With BEEF-vdW + harmonic transition-state theory on rescaled rev-vdW-DF2 geometries and vibrations, we obtain for near-surface C out-diffusion in Ta(110) (initial state: most stable subsurface site down to 2.15 Å, final state: most stable surface site, 1.6 C atoms nm⁻²) a rate constant at 200 °C expressed as log₁₀(k/s⁻¹) of 0.3, a rate constant at 300 °C expressed as log₁₀(k/s⁻¹) of 2.6 and a rate constant at 400 °C expressed as log₁₀(k/s⁻¹) of 4.2.

Calculations on an O atom (neighbours In at 2.05 Å (which has 4 O), Zn at 2.06 Å (4 O), In at 2.16 Å (5 O), In at 2.38 Å (6 O); 2.68 Å from the defect) at interstitial H (charge 0; as H on metal; nearest metals Zn at 1.7 Å, Ga at 3.0 Å, Zn at 3.4 Å, In at 3.4 Å and In at 3.5 Å) in amorphous indium gallium zinc oxide with an atomic ratio of In:Ga:Zn = 2:1:2 with r2SCAN (remark: a learned potential made the glass; the structure isn't a minimum in HSE06; this form is never the stable one in HSE06) yield an isotropic ¹⁷O hyperfine constant a$_{iso}$ of -33.9 MHz, a principal ¹⁷O hyperfine coupling constant of smallest magnitude of -19.6 MHz, a principal value of A(¹⁷O) with the second-largest magnitude of -19.7 MHz and a ¹⁷O HFC tensor principal value of greatest magnitude of -62.5 MHz.

With r²SCAN + SOC + a Boltzmann size-effect model, we obtain for Heusler LiIrGa$_2$ (single-crystalline, specularity parameter p = 0, average over crystal orientations) (remark: not checked against measurements; its bulk resistivity comes from a calculation that missed its lab check) an electrical resistivity at T = 295 K for a square cross-section interconnect line with 5 nm width of 36.6 μΩ-cm, an electrical resistivity at T = 295 K for a square cross-section interconnect line with 10 nm width of 27.7 μΩ-cm, an electrical resistivity at T = 295 K for a square cross-section interconnect line with 20 nm width of 23.4 μΩ-cm and an electrical resistivity at T = 295 K for a square cross-section interconnect line with 50 nm width of 21.0 μΩ-cm.

With a collision-limit estimate on CCSD(T)//PBE0-D3(BJ) with Lindemann falloff, we obtain for the gas-phase reaction CoI2 → CoI + I (remark: not checked against measurements; spin-orbit coupling is treated only roughly; a large T1 diagnostic) a log10 of the upper limit to the rate constant in s⁻¹ at 300 °C in 100 Pa of N$_2$ of -16.1.

Calculations on the elementary step c-(CH$_2$CHCHCHCHCH)* → C$_6$H$_6$* + H* over Mo(111) with r²SCAN+rVV10//rev-vdW-DF2 (remark: the same calculation in rev-vdW-DF2 missed its lab check) yield an activation energy from the adsorbed reactant of 0.17 eV.

With rev-vdW-DF2, we obtain for the reaction Ir(CH3C(O)CHC(CH2)O)(acac)2* → Ir(acac)2* + CH3C(O)CHC(CH2)O* on Al/Ir-terminated IrAl(110) (acac: acetylacetonate) (remark: this method puts whole depositions too far uphill) a reaction energy with each species adsorbed separately of -1.11 eV.

With r²SCAN-D4//ωB97X-D3(BJ), we obtain for the gas-phase dissociative ionization e⁻ + SiCpCl2 → SiCl2⁺ + Cp + 2 e⁻ (remark: not checked against measurements) a thermodynamic energy threshold E$_{thr}$ at 0 K of 10.73 eV.

Calculations on the reaction GeH4(g) + Cl* → GeH3* + HCl(g) (exchange with a surface group; the two bonds swap partners) at a surface Si atom that is rebonded to a step on Cl/Si(001)-(2×1) with rebonded SB-type steps (periodic surface cell, 4.73 nm²) with ωB97M-V//r²SCAN+rVV10 (remark: not checked against measurements) yield a barrier height referenced to the adsorbed state of 1.93 eV, an apparent activation energy (TS relative to the separated reactants) of 1.61 eV, an energy barrier of the reverse surface reaction, from adsorbed products of 1.26 eV and an overall activation energy, largest rise from any state to a later one, with desorption included of 1.93 eV.

With scalar-relativistic Hartree-Fock, we obtain for an isolated pair of neutral Ca and Ga atoms (lowest electronic state found, classical scattering by the repulsive part of the potential, by centre-of-mass energy) (remark: not checked against measurements) a momentum transfer cross-section σ$_{mt}$ at a collision energy of 100 eV of 3.81 Å², a momentum transfer cross-section σ$_{mt}$ at a collision energy of 300 eV of 2.14 Å², a momentum transfer cross-section σ$_{mt}$ at a collision energy of 1000 eV of 1.06 Å² and a momentum transfer cross-section σ$_{mt}$ at a collision energy of 3000 eV of 0.533 Å².

With transition-state theory on rev-vdW-DF2//r²SCAN+rVV10, we obtain for the reaction MoO2Cl2 → MoO2Cl* + Cl* (dissociative adsorption) on clean (001) facet of monoclinic WO$_3$ (periodic surface cell, 1.08 nm²) (remark: r2SCAN+rVV10 missed its lab check on barriers) a common logarithm of the barrier-crossing frequency per free site, in s⁻¹, from the gas at 1 Torr and 100 °C of 4.3, a common logarithm of the barrier-crossing frequency per free site, in s⁻¹, from the gas at 1 Torr and 200 °C of 3.1, a common logarithm of the barrier-crossing frequency per free site, in s⁻¹, from the gas at 1 Torr and 300 °C of 2.4, a common logarithm of the barrier-crossing frequency per free site, in s⁻¹, from the gas at 1 Torr and 400 °C of 2.0, a lg(k/s⁻¹), adsorbed state → TS, at 100 °C of 5.0 and a lg(k/s⁻¹), adsorbed state → TS, at 200 °C of 6.4.

With binary-encounter-Bethe (BEB) theory on Hartree-Fock orbitals with an ωB97M-V threshold, we obtain for gaseous MgI (name: magnesium monoiodide) (remark: not checked against measurements) a Maxwellian EII rate coefficient at kT_e = 2 eV of 1.2e-15 m³/s, a Maxwellian EII rate coefficient at kT_e = 3 eV of 6.5e-15 m³/s, a Maxwellian EII rate coefficient at kT_e = 5 eV of 2.9e-14 m³/s and a Maxwellian EII rate coefficient at kT_e = 10 eV of 1e-13 m³/s.

With scalar-relativistic LDA, we obtain for an isolated neutral C–Ar atom pair (lowest electronic state found, head-on collision, vs. center-of-mass energy) (remark: not checked against measurements) a distance of closest approach r$_0$ at E = 1000 eV of 0.3125 Å and a distance of closest approach r$_0$ at E = 3000 eV of 0.1835 Å.